Calculated properties

When trigonal Li6 N4 Zn3 (space group P3m1, trigonal) is calculated with DFT-HSE06, the calculated least direct gap is 1.66 eV.
We ran HSEsol on Mg12Zn12In2Te13Se13 (space group R3) and found that its net moment is 0.00 μB per atom.
We ran DFT-HSE06 on tetragonal O1 Pd1 Te1 Th1 (space group P4/nmm, tetragonal) and found that its energy of formation is -2.16 eV per atom.
When triclinic gadolinium digermanate (space group P1, triclinic) is calculated with DFT-r2SCAN, the shear modulus is 48 GPa and the Young's modulus is 126 GPa.
When a neutral vacant O site in orthorhombic Al3 Cu1 O6 (space group Pna21, orthorhombic) (O-rich) is calculated with DFT-r2SCAN, the defect formation energy is 1.04 eV.
When orthorhombic Ac3 N1 Sb2 (space group Pnma, orthorhombic) is calculated with DFT-r2SCAN, the bulk modulus is 46 GPa.
When a neutral vacant O site in orthorhombic As1 O5 Ta1 (space group Pnma, orthorhombic) (O-rich) is calculated with DFT-r2SCAN, the defect formation energy is 2.36 eV.
We ran DFT-r2SCAN on Sc2Ti2N3 (space group R-3m) and found that its shear modulus is 129 GPa and its Young's modulus is 319 GPa.
We ran DFT-r2SCAN on Ta2Co3Al (space group R-3m) and found that its energy of formation is -0.24 eV per atom.
When cubic Be1 Pd2 Ti1(331) surface (space group Fm-3m, cubic) is calculated with DFT-r2SCAN, the surface energy is 1.76 J/m².
We ran RPBE on trigonal Cu1 Hf4 S8(0001) surface (space group P3m1, trigonal) (remark: relaxed again to a volume 8% larger than its try's) and found that its adsorption energy of CO by RPBE is -0.67 eV.
We ran HSEsol on triclinic Ag15 Cd8 Cu1 Ge8 Se32 (space group P1, triclinic) and found that its calculated band gap is 0.91 eV.